We ran PET-OMat-S (machine-learned potential) on Li₃AuI₄ (Amm2, no. 38) and found that its formation energy is -1.0 eV per atom.
We ran HSE on BaSrMnZn2As2O2 (I4mm) (+1% biaxial strain in the (001) plane) and found that its net magnetic moment is 0.5 μB per atom.
When InB₃NP₃ (Pm, no. 6) is calculated with GGA-PBEsol, the formation energy is 0.0 eV per atom.
When CdTa₂O₆ (P4₂/mnm, no. 136) is calculated with r²SCAN, the elastic constant C33 is 380.8 GPa, the elastic constant C44 is 59.60 GPa, the Poisson's ratio (Hill average) is 0.330, the longitudinal speed of sound in a polycrystal is 6.068 km/s, the transverse speed of sound in a polycrystal is 3.054 km/s and the elastic Debye temperature is 439.5 K.
When Ni₂Ge (P4/nmm, no. 129) (+1% biaxial strain in the (001) plane) is calculated with r²SCAN, the density of states within about 0.2 eV of the Fermi level is 0.266 states/eV per atom, the energy relative to the unstrained cell is 1.847 meV/atom and the mean in-plane stress, positive in tension is 2.562 GPa.
When Li₂LaYS₄ (I-4m2, no. 119) is calculated with GGA-PBEsol, the lowest optical phonon at the zone centre (negative if imaginary) is 82.36 cm⁻¹.
We ran rev-vdW-DF2 on TaW3SSe7 (P3m1) (-1.5% uniaxial strain along [11-20]) and found that its volume is 20 Å³ per atom.
When C₂H₈N₄O₃ (P2₁/c, no. 14) (at 2 GPa) is calculated with DSH, the calculated smallest direct gap is 9.371 eV.